{"formula": "tetragonal HfTi₂N₂O", "sg": "I4mm", "case": "neutral Ti vacancy (V_Ti) (next to 5 N and 1 O), 30-atom cell, μ_i = μ_i(pure element)", "xc": "PET-OMat-S (machine-learned potential)", "defect formation energy [eV]": 1.3}
{"formula": "CdI2-type iridium ditelluride", "case": "neutral Te vacancy (V_Te), Ir-rich limit, 27-atom supercell", "xc": "PBE+D3(BJ)", "defect formation energy [eV]": 2.4}
{"formula": "monoclinic ordered Hf₀.₅Zr₀.₅TaO₄", "sg": "Pm", "case": "neutral O vacancy (V_O) (next to 1 Hf, 1 Ta and 2 Zr), 24-atom cell, μ_i = μ_i(pure element)", "xc": "PBEsol", "defect formation energy [eV]": 5.6}
{"formula": "cubic Au₂Na", "sg": "Fd-3m", "case": "neutral Au vacancy (V_Au), Na-rich limit, 24-atom supercell", "xc": "r²SCAN+D3(BJ)", "remark": "doubtful: it includes the strain energy of another functional's geometry", "defect formation energy [eV]": 0.6}
{"formula": "rhombohedral RuNi", "sg": "R-3m", "case": "neutral Ru vacancy (V_Ru), Ru-rich limit, 32-atom supercell", "xc": "LDA", "defect formation energy [eV]": 1.7}
{"formula": "hexagonal LiZn₃", "sg": "P6₃/mmc", "case": "neutral Li vacancy (V_Li), Zn-rich limit, 24-atom supercell", "xc": "r2SCAN", "defect formation energy [eV]": 0.5}
{"formula": "trigonal InGa₅As₂Sb₄", "sg": "P3m1", "case": "neutral Ga vacancy (V_Ga) (site 4 of 5), 36-atom cell, μ_i = μ_i(pure element)", "xc": "PET-OMat-S (machine-learned potential)", "defect formation energy [eV]": 2.0}
{"formula": "dhcp aluminium", "sg": "P6₃/mmc", "case": "neutral native Al interstitial (Alᵢ), 36-atom cell, μ_i = μ_i(pure element)", "xc": "WC", "remark": "doubtful: it includes the strain energy of another functional's geometry", "defect formation energy [eV]": 3.7}
{"formula": "wurtzite aluminum monophosphide", "sg": "P6₃mc", "case": "neutral Al vacancy (V_Al), Al-rich limit, 36-atom supercell", "xc": "PBEsol", "remark": "doubtful", "defect formation energy [eV]": 5.0}
{"formula": "orthorhombic ordered ZrGe₀.₅Si₀.₅O₄", "sg": "Cmm2", "case": "neutral Zr vacancy (V_Zr) (site 2 of 2), 24-atom cell, μ_i = μ_i(pure element)", "xc": "MACE-MPA-0+D3(BJ) (machine-learned potential)", "defect formation energy [eV]": 14.5}
{"formula": "Co3NiSi8", "sg": "I4/mmm", "case": "neutral Co vacancy (site 1 of 2), 24-atom cell, from the pure elements", "xc": "rev-vdW-DF2", "remark": "doubtful: it includes the strain energy of another functional's geometry", "defect formation energy [eV]": 2.6}
{"formula": "orthorhombic ordered NbW₀.₅Mo₀.₅Se₄", "sg": "Pmm2", "case": "neutral native W interstitial (Wᵢ), 24-atom cell, μ_i = μ_i(pure element)", "xc": "SevenNet-l3i5 (machine-learned potential)", "remark": "doubtful: it includes the strain energy of another functional's geometry", "defect formation energy [eV]": 1.5}
{"formula": "GeAsSe", "case": "neutral Ge vacancy (V_Ge) (site 1 of 2) in a sheet, 24-atom cell, μ_i = μ_i(pure element)", "xc": "r2SCAN", "defect formation energy [eV]": 2.6}
{"formula": "tetragonal tantalum(IV) carbide (TaC)", "sg": "I4/mmm", "case": "neutral C vacancy (V_C), C-rich chemical potentials, 32 atoms per supercell, biaxial ε_∥ = -1.6% in (001)", "xc": "rSCAN", "remark": "doubtful: it includes the strain energy of another functional's geometry", "defect formation energy [eV]": 0.7}
{"formula": "trigonal Sr₃Nb₂TiO₉", "sg": "P-3m1", "case": "neutral Nb-on-Sr antisite defect (Nb_Sr) (site 1 of 2), 30-atom cell, μ_i = μ_i(pure element)", "xc": "SevenNet-0 (machine-learned potential)", "defect formation energy [eV]": 6.1}
{"formula": "BAlAsSb", "sg": "Pmm2", "case": "neutral Sb-on-As antisite, 32-atom cell, from the pure elements", "xc": "PBEsol", "defect formation energy [eV]": 0.6}